Task: estimate the r²SCAN result for the (11-20) surface plane of In2GaAs3 (space group No. 156) (4.2 Å film).
Answer: ionization potential 5.37 eV

Q: What does GGA-PBE give for the neutral Te_Cd defect in wurtzite CdTe (space group No. 186) (36-atom cell, Te-rich)?
A: The defect formation energy is 1.30 eV.

Task: estimate the GGA-PBE result for the (111) surface plane of L12 Zr3Al (7.6 Å film).
Answer: N(E) within ~0.2 eV of EF 1.813 states/eV per atom

Q: What does GGA-PBEsol give for the Ga_Sn defect in CdSnSb2 (space group No. 160) (1 in 7)?
A: The N(E) within ~0.4 eV of EF is 0.240 states/eV per atom.

Task: estimate the SevenNet-0+D3(BJ) (machine-learned potential) result for Mo2S2SeTe (space group Pm).
Answer: average volume per atom 20.0 Å³/atom

Task: estimate the MACE-MPA-0+D3(BJ) (machine-learned potential) result for the (010) surface plane of Ta2O5 (space group No. 65) (13.0 Å film).
Answer: surface energy γ 0.92 J m⁻²

Task: estimate the GGA-PBE result for the S_P defect in ordered LiZnP0.5As0.5 (space group No. 160) (under +1.2% of biaxial strain in the (0001) plane ({111} on the underlying cubic axes), 1 in 4).
Answer: theoretical widest DOS gap near the Fermi level EF 0.583 eV and theoretical energy of the lowest unoccupied state relative to the highest occupied state 0.000 eV

Q: What does PBE+D3(BJ) give for the (11-20) surface plane of ordered In0.5Ga0.5P0.5Sb0.5 (space group No. 156) (6.4 Å film) (remark: doubtful: it includes the strain energy of another functional's geometry)?
A: The surface energy γ is 0.50 J m⁻².